First-principles data

Crystal & System & Functional & Remark & Result \\
\hline
C_3≡C• near the diamond(111) interface with SiO2 & 0.7 Å into the diamond from interface 1, total charge 0, reaction: C• + H2O → C-OH + H & LC-ωPBE & one path at one site in one model; not checked against measurements & energy of the initial state relative to the neutral dangling bond alone and H2O in the gas -0.02 eV; energy of the transition state relative to the neutral dangling bond alone and H2O in the gas 3.47 eV; energy of the final state relative to the neutral dangling bond alone and H2O in the gas 2.37 eV \\
trivalent germanium defect bonded to three oxygen atoms near the boundary between nitrided GeO2 and (001) germanium & 5.1 Å into the amorphous GeO2 from interface 1, total charge 0, reaction: Ge• + H2O → Ge-OH + H & HISS & one path at one site in one model; the released atom ends up bonded, not free; an end point may not be fully relaxed; not checked against measurements & energy of the initial state relative to the neutral dangling bond alone and H2O in the gas -0.15 eV \\
unsaturated Si bond on an Si atom bonded to one Ge, one O and one Si near the interface of HfO2/SiO2 on Si0.75Ge0.25(001) with the in-plane lattice constant of Si & 0.6 Å into the Si0.75Ge0.25 from interface 1, the upper (001) face of Si0.75Ge0.25 against SiO2, total charge 0, reaction: Si• + H2O → Si-OH + H & r²SCAN+rVV10 & one path at one site in one model; the released atom ends up bonded, not free; an end point may not be fully relaxed; the path dips below its start; not checked against measurements & energy of the initial state relative to the neutral dangling bond alone and H2O in the gas -0.33 eV \\
As dangling bond backed by two Ga and one As, near the Al2O3/As-terminated GaAs(001) interface & 1.2 Å into the GaAs from interface 1, the upper As-terminated (001) face of GaAs against Al2O3, total charge 0, reaction: As• + H2O → As-OH + H & LC-ωPBE & one path at one site in one model; the released atom ends up bonded, not free; not checked against measurements & energy of the initial state relative to the neutral dangling bond alone and H2O in the gas -0.51 eV; energy of the transition state relative to the neutral dangling bond alone and H2O in the gas 0.44 eV; energy of the final state relative to the neutral dangling bond alone and H2O in the gas -0.76 eV \\